First-principles data

We ran DD-r²SCAN on a substitutional platinum dopant (PtSi) in c-silicon (spin state with total moment 0 μB for defect charge 0 and 1 μB for defect charge -1) (remark: the spin is unsure; other motions may carry the capture; the carrier changes its orbital on the way; such barriers missed their lab check, and real ones can be far lower) and found that its Marcus-theory energy barrier to hole capture, initial charge -1 is 0.96 eV.